Simulation summary

At the DFT-r2SCAN level, ScSbO3 (No. 15) shows an elastic constant (C11) of 161 GPa, an elastic constant (C12) of 24.8 GPa, an elastic constant (C13) of 59.2 GPa, an elastic constant (C22) of 101 GPa, an elastic constant (C23) of 40.4 GPa and an elastic constant (C33) of 195 GPa. At the DFT-r2SCAN level, ytterbium platinum germanide (YbPtGe) (No. 62) shows a mean Bader basin volume (Yb) of 15.1 Å³, a mean Bader basin volume (Pt) of 24.6 Å³ and a mean Bader basin volume (Ge) of 17.6 Å³. According to DFT-r2SCAN, K6LiFe24S26Cl (No. 25) has a net moment of 0.00 μB/atom. At the DFT-r2SCAN level, intermetallic Rh3Au2In8 (No. 65) shows a states at Fermi level with spin-orbit coupling of 0.37 per eV per atom. At the DFT-r2SCAN level, intermetallic Sc4NiIrCu2 (No. 166) shows a reflectance (450 nm) of 38 %, a reflectance (550 nm) of 43 %, a reflectance (633 nm) of 44 % and a reflectance (650 nm) of 45 %. At the r²SCAN+rVV10 level, Ca3Sb2F (Pnma) shows a mean Bader basin volume (Ca) of 14.6 Å³, a mean Bader basin volume (Sb) of 50.3 Å³ and a mean Bader basin volume (F) of 14.7 Å³. According to DFT-r2SCAN, intermetallic Rb3AuSn4 (No. 59) has a mean Bader charge (Rb) of 0.76 e, a mean Bader charge (Au) of -0.89 e and a mean Bader charge (Sn) of -0.35 e. According to DFT-HSE06, sodium mercury tin chloride (Na2HgSnCl6) (No. 146) has a computed band gap of 2.58 eV.